Calculations on LiTaS₃ [R3c] with DFT (r2SCAN) yield a lowest Γ-point phonon frequency excluding acoustic modes (imaginary reported as negative) of 62.66 cm-1.
With PET-OMat-S (machine-learned potential), we obtain for HfSiCSn [R3m] a lowest Γ-point phonon frequency excluding acoustic modes (imaginary reported as negative) of 54.43 cm-1.
Calculations on Au2Al2Se3S [Pm] with PET-MAD-S 1.6+D3(BJ) (machine-learned potential) yield a lowest Γ-point phonon frequency excluding acoustic modes (imaginary reported as negative) of 50.54 cm-1.
Calculations on Pd₂AgZn [P4/mmm] with MACE-MPA-0 (machine-learned potential) yield a lowest Γ-point phonon frequency excluding acoustic modes (imaginary reported as negative) of 96.58 cm-1.
With DFT (PBEsol), we obtain for Zn₂Mg₂SeTe₃ [R3m] a lowest Γ-point phonon frequency excluding acoustic modes (imaginary reported as negative) of 28.46 cm-1.
With SevenNet-0 (machine-learned potential), we obtain for CoNiGa₂ [P4/mmm] a lowest Γ-point phonon frequency excluding acoustic modes (imaginary reported as negative) of 61.93 cm-1.
With rVV10, we obtain for P [P2/m] (under uniaxial strain of +1% in the [010] direction, other dimensions fixed) a lowest Γ-point phonon frequency excluding acoustic modes (imaginary reported as negative) of 146.7 cm-1.
Calculations on K₃Tl₂InO₆ [C2/m] with DFT (PBEsol) yield a lowest Γ-point phonon frequency excluding acoustic modes (imaginary reported as negative) of 76.49 cm-1.